Computed values

Ti3VO8(001) (Immm, orthorhombic), 9.7 Å thick; PBEsol+DMFT; largest paramagnetic-state d-shell local moment at long times: 1.897 μB; maximum equal-time d-shell moment: 2.154 μB
D022 VAl3 (I4/mmm, tetragonal), Au_{V} center, 20% Au-doped; PBEsol+DMFT; largest paramagnetic-state d-shell local moment at long times: 0.280 μB; maximum equal-time d-shell moment: 1.931 μB
CrMn2Si (P4/mmm); PBEsol+DMFT; largest paramagnetic-state d-shell local moment at long times: 0.227 μB; maximum equal-time d-shell moment: 1.905 μB
Li3MnPt4Sn4 (P-43m, cubic); PBEsol+DMFT (remark: not the ground state); largest paramagnetic-state d-shell local moment at long times: 3.835 μB; maximum equal-time d-shell moment: 3.947 μB
Y6FeIn2 (P-62m, hexagonal), V_{In}[0] center, 27-site supercell; PBEsol+DMFT; largest paramagnetic-state d-shell local moment at long times: 0.260 μB; maximum equal-time d-shell moment: 1.804 μB
Ir2Co, (110) film, about 9 Å thick ({100} on the underlying cubic axes), with Fe for the outermost Co; PBEsol+DMFT; largest paramagnetic-state d-shell local moment at long times: 2.140 μB; maximum equal-time d-shell moment: 2.558 μB
Mn4AlC2As (P-6m2, hexagonal), Zn_{As} center, site fraction 1/4; PBEsol+DMFT; largest paramagnetic-state d-shell local moment at long times: 1.673 μB; maximum equal-time d-shell moment: 2.472 μB
MgNiIn5 (P4/mmm); PBEsol+DMFT; largest paramagnetic-state d-shell local moment at long times: 0.050 μB; maximum equal-time d-shell moment: 0.947 μB
CoCuAgAl2 (Cmcm, orthorhombic); PBEsol+DMFT; largest paramagnetic-state d-shell local moment at long times: 1.573 μB; maximum equal-time d-shell moment: 1.828 μB; quasiparticle mass enhancement: 6.578
ZrNb2Al4 (I4/mmm, tetragonal); PBEsol+DMFT; largest paramagnetic-state d-shell local moment at long times: 0.085 μB; maximum equal-time d-shell moment: 1.750 μB; quasiparticle mass enhancement: 1.060
FeZn2(110) (I4/mmm, tetragonal), 9.1 Å thick; PBEsol+DMFT; largest paramagnetic-state d-shell local moment at long times: 2.215 μB; maximum equal-time d-shell moment: 2.486 μB
Ti3Cr2N5 (Immm), (001) surface, 7.3 Å film; PBEsol+DMFT; largest paramagnetic-state d-shell local moment at long times: 2.309 μB; maximum equal-time d-shell moment: 2.718 μB